Computed values

Si (#227), Hf substituting for Si at an undissociated 60° dislocation, Burgers vector 1/2⟨110⟩, line along ⟨110⟩, glide plane (111), core structure: glide set, with a 5/7 ring and its core atoms paired along the line, one defect per 15.4 Å of line
functional: r2SCAN
remark: this method missed its lab check; the clean dislocation would itself be charged
binding energy to the dislocation (positive if they attract, charge 0): 1.51 eV

AlN (#186), N-site C at an a+c mixed threading dislocation (TMD), 1/3⟨11-23⟩ dislocation on (1$\bar{1}$00), line parallel to [0001], energetically preferred core among those found, defect–defect distance along the line 10.0 Å
functional: r2SCAN
remark: this method missed its lab check in Si; may not be converged with the cell's size
binding energy to the dislocation (positive if they attract, Fermi level 0.9 eV above the valence band): 2.62 eV
binding energy to the dislocation (positive if they attract, Fermi level 3.58 eV above the valence band): 1.08 eV

ZnS (F-43m), Mg on Zn's site at the S core of the 30° Shockley partial, Burgers vector 1/6⟨112⟩, line along ⟨110⟩, glide plane (111), core structure: glide set, unreconstructed, one defect per 15.2 Å of line
functional: HSE06 on r²SCAN geometries
remark: the same calculation in r2SCAN missed its lab check in Si
binding energy to the dislocation (positive if they attract, charge 0): 0.22 eV

GaP (#216), Ga-site Mg at the Ga core of the 90° Lomer dislocation, Burgers vector 1/2⟨110⟩, line along ⟨110⟩, glide plane (001), core structure: 5/7 ring, one defect per 15.4 Å of line
functional: HSE06 on r²SCAN geometries
remark: the same calculation in r2SCAN missed its lab check in Si; includes the potential of a charged line, which depends on the cell; the crystal between the cell's cores is strongly sheared
binding energy to the dislocation (positive if they attract, Fermi level 0.5 eV above the valence band): 0.92 eV
binding energy to the dislocation (positive if they attract, Fermi level 1.59 eV above the valence band): 0.48 eV

CSi (#186), Si_i at the 90° Si-core Shockley partial in the basal plane, 4H polytype, Burgers vector 1/3⟨1-100⟩, line along ⟨11-20⟩, glide plane (0001), core structure: glide set, with the single-period reconstruction, one defect per 12.3 Å of line
functional: r2SCAN
remark: this method missed its lab check in Si; may include the metastable core's own relaxation
binding energy to the dislocation (positive if they attract, Fermi level at mid-gap, charge 0 at the core and +2 in the bulk): 4.18 eV
binding energy to the dislocation (positive if they attract, charge +2): 3.66 eV
binding energy to the dislocation (positive if they attract, charge +1): 4.58 eV
binding energy to the dislocation (positive if they attract, charge 0): 5.18 eV

AsGa (#216), Be dopant on the Ga sublattice at the As-core Lomer dislocation (pure edge), Burgers vector 1/2⟨110⟩, line along ⟨110⟩, glide plane (001), core structure: 5/7 ring, one defect per 16.0 Å of line
functional: r2SCAN
remark: this method missed its lab check in Si; the clean dislocation would itself be charged; includes the potential of a charged line, which depends on the cell; the crystal between the cell's cores is strongly sheared
binding energy to the dislocation (positive if they attract, charge -1): 0.54 eV

CdTe (F-43m), interstitial Cu at the Te core of the Frank partial of interstitial type, Burgers vector 1/3⟨111⟩, line along ⟨110⟩, fault plane (111), lowest core structure found, one defect per 18.5 Å of line
functional: r2SCAN
remark: this method missed its lab check in Si; the clean core has a lower form, which was corrected for; the core shifts or is rebuilt, so it depends on the defects' spacing; includes the potential of a charged line, which depends on the cell
binding energy to the dislocation (positive if they attract, charge +1): 1.04 eV

InP (#216), O_P at the In core of the 90° Shockley partial dislocation, Burgers vector 1/6⟨112⟩, line along ⟨110⟩, glide plane (111), core structure: glide set, with the double-period reconstruction, one defect per 16.7 Å of line
functional: dielectric-dependent r²SCAN hybrid on r²SCAN geometries
remark: the same calculation in r2SCAN missed its lab check in Si; includes the potential of a charged line, which depends on the cell
binding energy to the dislocation (positive if they attract, charge +1): 1.01 eV